DFT results

1. CuZn (110)/layered boron nitride-structured BN (0001): r²SCAN+rVV10 (remark: this method failed its lab check) work of interfacial separation per unit area 0.38 J/m2, work of adhesion Wad (at most 2γ_metal) 0.38 J/m2, θc 140 deg
2. monolayer SnS on Y(0001): r²SCAN+rVV10 with HSE06 band edges (remark: the sheet didn't stay whole; this method failed a lab check: a barrier's change between two contacts, against spectra) Schottky barrier Φn 0.817 eV, Schottky barrier Φp 1.321 eV